CH3 adsorbed on (0001)-oriented ruthenium after prior adsorption of 1.9 C₅H₅ groups per nm², 1.59 nm² cell | rev-vdW-DF2 (remark: this method missed its lab check on clean surfaces; the clean surface's cell may differ in width) | change in adsorption energy from the clean surface (positive if weaker) 0.16 eV
Rh(acac)(cod) adsorbed on Rh(211) precovered with 7.9 NH per nm², 1.78 nm² cell, acac: acetylacetonate, cod: 1,5-cyclooctadiene | rev-vdW-DF2 (remark: this method missed its lab check on clean surfaces; it binds differently on the clean surface) | change in adsorption energy from the clean surface (positive if weaker) 2.17 eV